ordered W0.5Mo0.5Pt2(1 1 0) surface (space group P4/mmm, No. 123), 3.9 Å thick layer by PBEsol => work function 5.2 eV
AlAuTa2(1 1 0) surface (space group P4mm, No. 99), 8.0 Å thick layer by HSE06 => work function 4.5 eV
Pt2Ta(1 1 0) surface (space group Immm, No. 71), 11.4 Å thick layer by vdW-DF-cx => work function 4.7 eV
Ga4Ba(1 0 0) surface (space group I4/mmm, No. 139), 9.1 Å thick layer by r²SCAN => work function 3.5 eV
AlInBSb3(0 1 0) surface (space group Imm2, No. 44), 8.3 Å thick layer by v2-sregTM => work function 4.4 eV
Bi2SnIn2Ca(1 1 0) surface (space group Pmc2_1, No. 26), 4.2 Å thick layer by PBEsol => work function 3.9 eV
Co3FeSc4(1 0 0) surface (space group I4/mmm, No. 139), 10.8 Å thick layer by PBEsol => work function 4.0 eV
InPtRhHf, slab model of the (100) surface, approximately 8 Å thick by mBEEF => work function 4.4 eV
Au2VNb2(0 0 1) surface (space group I4/mmm, No. 139), 22.8 Å thick layer by BLYP => work function 4.5 eV
MnTi2Te6, neutral missing titanium atom in a sheet, calculated in a cell of 27 atoms by HLE17 => work function 6.0 eV
Pd4Pt5(0 1 0) surface (space group Immm, No. 71), 16.5 Å thick layer by r²SCAN => work function 5.2 eV
Hf2CoN2 (space group I4/mmm), (001) surface, 11.6 Å film by LDA => work function 3.2 eV
Ag2ScY3(1 0 1) surface (space group P4/mmm, No. 123), 10.2 Å thick layer by r²SCAN => work function 3.4 eV
RuNb2Te4, slab model of the (110) surface, approximately 11 Å thick, indexed in the unit cell of the ordered structure by PBEsol => work function 4.5 eV
Pd4Sr2As3(1 0 0) surface (space group I-4m2, No. 119), 6.4 Å thick layer by PBEsol => work function 3.9 eV
AgPdSc2(1 1 0) surface (space group P4/mmm, No. 123), 11.7 Å thick layer by vdW-DF3-opt2 => work function 3.8 eV
CuP2 (space group P21/c), (001) surface, 3.4 Å film by r²SCAN => work function 5.4 eV
Sn2Pd4La(0 0 1) surface (space group P4_2/mnm, No. 136), 8.5 Å thick layer by r²SCAN => work function 4.3 eV
In4GeS3(1 0 0) surface (space group Pmmn, No. 59), 8.3 Å thick layer by optPBE-vdW => work function 4.2 eV
ZrTiAg, (101) film, about 10 Å thick, with Au for the outermost Ag by BEEF-vdW => work function 4.2 eV
BaRh2In (space group R-3m), (11-20) surface, 11.5 Å film by HSE06 => work function 3.1 eV
CaAgCuSi2, (100) film, about 8 Å thick, with Cd for the outermost Ag by optB88-vdW => work function 4.2 eV
MoP(1 1 0) surface (space group I4_1md, No. 109), 4.5 Å thick layer by r²SCAN => work function 5.0 eV
Sn2MoHfSe8, substitutional bismuth on the tin site in a sheet, 1 out of 6 by MS1 (remark: doubtful: a reported test of magnetic order or of stability may not show what is said of it) => work function 5.3 eV
InPtMg(1 0 0) surface (space group I4mm, No. 107), 15.6 Å thick layer by r²SCAN => work function 3.9 eV
Zn2CaSb2(0 1 0) surface (space group Amm2, No. 38), 12.9 Å thick layer by r²SCAN => work function 4.3 eV
Mo3V(0 1 0) surface (space group Immm, No. 71), 4.4 Å thick layer by PBEsol => work function 4.5 eV
Ag3Pt2(10-11) surface (space group R-3m, No. 166), 4.8 Å thick layer by MS-PBEl => work function 4.9 eV
SrNi2Ga2, (001) film, about 9 Å thick (on the ordered crystal's own axes), with Pt for the outermost Ni by HSE06 => work function 3.7 eV
Ga3Ag3Mg(10-11) surface (space group R-3, No. 148), 12.2 Å thick layer by HSE06 => work function 4.1 eV
Hf4CN(1 1 0) surface (space group I4_1md, No. 109), 5.3 Å thick layer by r²SCAN => work function 3.6 eV
ZnAgZr4(1 1 0) surface (space group P4/mmm, No. 123), 9.2 Å thick layer by HSE06 => work function 4.1 eV